First-principles data

Compound; Space group; Functional; Volume [Å3/atom]
Pt5NiAl6; Cmmm; r²SCAN; 14.0